Simulation summary

tetragonal ordered Mg$_{0.5}$Zn$_{0.5}$S [No. 122]
functional: r2SCAN
remark: without LO-TO splitting
highest phonon wavenumber at q = 0 (without LO–TO splitting): 356 cm^-1

tetragonal CuSc$_2$AsS$_2$ [No. 119]
functional: r2SCAN
remark: without LO-TO splitting
highest phonon wavenumber at q = 0 (without LO–TO splitting): 354 cm^-1

monoclinic Mo$_2$WSe$_6$ [No. 8], under 1 GPa pressure
functional: r2SCAN+D3(BJ)
remark: without LO-TO splitting
highest phonon wavenumber at q = 0 (without LO–TO splitting): 348 cm^-1

CsRb2SbF6 [R3]
functional: SevenNet-0 (machine-learned potential)
remark: without LO-TO splitting
highest phonon wavenumber at q = 0 (without LO–TO splitting): 421 cm^-1

tetragonal Al$_2$SnSe [No. 122]
functional: PET-OMAD-S (machine-learned potential)
remark: without LO-TO splitting
highest phonon wavenumber at q = 0 (without LO–TO splitting): 339 cm^-1

orthorhombic Y$_2$CoRu$_3$P$_4$ [No. 21], +2% biaxial strain in (001), no Poisson relaxation
functional: PBEsol
remark: without LO-TO splitting
highest phonon wavenumber at q = 0 (without LO–TO splitting): 403 cm^-1

cubic EuMgZnAl [No. 216], under 1.5 GPa pressure
functional: LDA+U
remark: without LO-TO splitting
highest phonon wavenumber at q = 0 (without LO–TO splitting): 249 cm^-1

tetragonal AlTlBi$_2$ [No. 122]
functional: PBEsol
remark: without LO-TO splitting
highest phonon wavenumber at q = 0 (without LO–TO splitting): 273 cm^-1

trigonal SrCa$_2$O$_3$ [No. 164], under 2 GPa pressure
functional: PBEsol
remark: without LO-TO splitting
highest phonon wavenumber at q = 0 (without LO–TO splitting): 502 cm^-1

Lu3GaC2F4 [Cm]
functional: PET-MAD-S 1.6 (machine-learned potential)
remark: without LO-TO splitting
highest phonon wavenumber at q = 0 (without LO–TO splitting): 693 cm^-1

tetragonal Rb$_2$PoCl$_6$ [No. 87]
functional: r2SCAN
remark: without LO-TO splitting
highest phonon wavenumber at q = 0 (without LO–TO splitting): 289 cm^-1

GaAl3As2PSb [Cm]
functional: PET-OMat-S (machine-learned potential)
remark: without LO-TO splitting
highest phonon wavenumber at q = 0 (without LO–TO splitting): 373 cm^-1

trigonal ZrNiZnAl [No. 164]
functional: HSE06
remark: without LO-TO splitting
highest phonon wavenumber at q = 0 (without LO–TO splitting): 320 cm^-1

CsCl-type RuSi [Pm-3m], -1.2% uniaxial strain along [111]
functional: PET-OMAD-S (machine-learned potential)
remark: without LO-TO splitting
highest phonon wavenumber at q = 0 (without LO–TO splitting): 270 cm^-1

Ba2AsPS6 [R3], on the lattice of Ca2AsPS6
functional: HSE06+D3(BJ)
remark: without LO-TO splitting
highest phonon wavenumber at q = 0 (without LO–TO splitting): 659 cm^-1

In3GaAsSb3 [R3m]
functional: LDA
remark: without LO-TO splitting
highest phonon wavenumber at q = 0 (without LO–TO splitting): 215 cm^-1